Simulation summary

A surface Co atom (bonded to 7 Si, and to C of the adsorbate; 0.5 Å below the adsorbate-free surface's top heavy atom) beside reacted hexafluorobutadiene (split into C4F5 (on Co and Si) and F (on Si)) on bare CoSi2(111), ending in a Si-Co-Si trilayer (coverage 0.91 per nm²) was studied in RPBE ΔSCF on r2SCAN+rVV10 geometries (remark: its lab check passed, but had no case like this; its calibration, in a metal, may not carry over; other products may be lower), where its binding energy of the Co 2p3/2 photoemission line (zero at the Fermi level, calibrated using one measured line) equals 778.69 eV.